First-principles data

With r²SCAN, we obtain for Hf1 Ir1 Mg1 Zn1 (F-43m) (at the lattice parameters of MgTiIrZn) a near-Fermi-level density of states (DOS, window half-width ≈ 0.2 eV) of 0.490 states/eV per atom, an average v_F of 5.220 10⁵ m/s, a Drude ħω_p (rms average over x, y and z) of 4.970 eV and an orientationally averaged ρλ figure of merit of 10.87 10⁻¹⁶ Ω m².
Calculations on K2NiF4-type Sr2MnO4 ((100) biaxial strain, ε = +2.4%) with LDA (remark: not the ground state) yield a near-Fermi-level density of states (DOS, window half-width ≈ 0.2 eV) of 0.212 states/eV per atom, a spin polarisation of the electronic states near the Fermi level of 95.09 % and a largest local magnetic moment (spin contribution) of 2.566 μB. When unstrained Sr2MnO4 (K2NiF4 type, I4/mmm) is measured, the ordered moment is 2.42 μB (for Mn, along c, neutron diffraction).
Calculations on Cr4 N1 (Cmmm) with SCAN yield a near-Fermi-level density of states (DOS, window half-width ≈ 0.2 eV) of 1.105 states/eV per atom.
With MS2, we obtain for O2 W1 (Fm-3m) ((001) biaxial strain, ε = -1%) a near-Fermi-level density of states (DOS, window half-width ≈ 0.2 eV) of 1.397 states/eV per atom and an average v_F of 1.920 10⁵ m/s.
With vdW-DF-cx, we obtain for B1 In1 Sb2 (P-4m2) (uniaxial [100] strain of -2%) a near-Fermi-level density of states (DOS, window half-width ≈ 0.2 eV) of 0.124 states/eV per atom, a strain-induced change in total energy of 2.191 meV per atom and a uniaxial stress (tension positive) of -1.281 GPa.
Calculations on Au1 Ca1 Si1 (P-6m2) (at the lattice parameters of SrAuSi) with LDA yield a near-Fermi-level density of states (DOS, window half-width ≈ 0.2 eV) of 0.480 states/eV per atom and an average v_F of 6.389 10⁵ m/s.
With vdW-DF-cx, we obtain for C1 In2 O1 (I-42d) a near-Fermi-level density of states (DOS, window half-width ≈ 0.2 eV) of 0.123 states/eV per atom.
With r²SCAN+SOC, we obtain for In1 Pt2 Zn1 (Pmm2) ((010) plane strained biaxially by +1%, remaining dimensions unchanged) a near-Fermi-level density of states (DOS, window half-width ≈ 0.2 eV) of 0.269 states/eV per atom, an average v_F of 10.35 10⁵ m/s, a strain-induced change in total energy of 3.618 meV per atom and a mean in-plane normal stress in the tension-positive convention of 3.461 GPa.
With HSE06, we obtain for Ba1 Sb2 Sn1 Zn1 (Cmc21) (at 1 GPa) a near-Fermi-level density of states (DOS, window half-width ≈ 0.2 eV) of 0.086 states/eV per atom.
With r²SCAN, we obtain for Mn1 Si2 V1 (F-43m) (remark: doubtful) a near-Fermi-level density of states (DOS, window half-width ≈ 0.2 eV) of 0.655 states/eV per atom, an average v_F of 3.399 10⁵ m/s, a spin polarisation of the electronic states near the Fermi level of 55.02 % and a largest local magnetic moment (spin contribution) of 2.461 μB.
With PBEsol, we obtain for Au3Cd2 (I4/mmm) (remark: doubtful: it relaxed to a cell whose proportions differ from the given one's by over 8%) a near-Fermi-level density of states (DOS, window half-width ≈ 0.2 eV) of 0.273 states/eV per atom.
With HSE06, we obtain for B1 Nb1 Ni1 (P-62m) (remark: doubtful: the average over energy may be far from the value at the Fermi level itself, and can even change the other way) a near-Fermi-level density of states (DOS, window half-width ≈ 0.2 eV) of 0.194 states/eV per atom.
Calculations on Ag1 Au1 In1 Sn1 (P42/mmc) with r²SCAN+SOC yield a near-Fermi-level density of states (DOS, window half-width ≈ 0.2 eV) of 0.385 states/eV per atom.
Calculations on Co1 Mn2 Sn1 (F-43m) ((111) biaxial strain, ε = -2%) with AM05 yield a near-Fermi-level density of states (DOS, window half-width ≈ 0.2 eV) of 1.316 states/eV per atom and an average v_F of 2.123 10⁵ m/s.
With LDA, we obtain for Al1 Mn4 Zn1 (Cmmm) a near-Fermi-level density of states (DOS, window half-width ≈ 0.2 eV) of 0.844 states/eV per atom.
With PBEsol, we obtain for Ge2 Mg1 Pt1 Sr1 (I-4m2) ((001) plane strained biaxially by +2.25%, remaining dimensions unchanged) a near-Fermi-level density of states (DOS, window half-width ≈ 0.2 eV) of 0.367 states/eV per atom, a strain-induced change in total energy of 10.22 meV per atom and a mean in-plane normal stress in the tension-positive convention of 3.374 GPa.
With r²SCAN, we obtain for ScPtPdIn (F-43m) (-2.4% biaxial strain in the (111) plane) a near-Fermi-level density of states (DOS, window half-width ≈ 0.2 eV) of 0.442 states/eV per atom, an average v_F of 7.063 10⁵ m/s, a strain-induced change in total energy of 17.01 meV per atom and a mean in-plane normal stress in the tension-positive convention of -6.618 GPa.
Calculations on Hf1 V1 W1 (P3m1) with LDA yield a near-Fermi-level density of states (DOS, window half-width ≈ 0.2 eV) of 1.177 states/eV per atom and an average v_F of 2.903 10⁵ m/s.
With PBEsol, we obtain for Cd1 Se1 Sn4 Te4 (I4mm) a near-Fermi-level density of states (DOS, window half-width ≈ 0.2 eV) of 0.134 states/eV per atom.
Calculations on Al1 As2 In3 Sb2 (R3m) ((0001) plane strained biaxially by +2.4%, remaining dimensions unchanged) with LDA yield a near-Fermi-level density of states (DOS, window half-width ≈ 0.2 eV) of 0.044 states/eV per atom.
Calculations on C4 Ge1 Mo1 W2 (P3m1) with r²SCAN yield a near-Fermi-level density of states (DOS, window half-width ≈ 0.2 eV) of 0.487 states/eV per atom.
Calculations on S1 Sc1 (P-6m2) (at the lattice parameters of ScSe) with HSE12+SOC yield a near-Fermi-level density of states (DOS, window half-width ≈ 0.2 eV) of 1.107 states/eV per atom and an average v_F of 2.916 10⁵ m/s.
Calculations on La1 Pd1 Si1 (I41md) (uniaxial [110] strain of +0.75%) with HSE06 yield a near-Fermi-level density of states (DOS, window half-width ≈ 0.2 eV) of 0.452 states/eV per atom, a strain-induced change in total energy of 0.385 meV per atom and a uniaxial stress (tension positive) of 0.682 GPa.
Calculations on As1 La1 Ru2 Si1 (I4mm) (at 6 GPa) with LDA yield a near-Fermi-level density of states (DOS, window half-width ≈ 0.2 eV) of 0.435 states/eV per atom.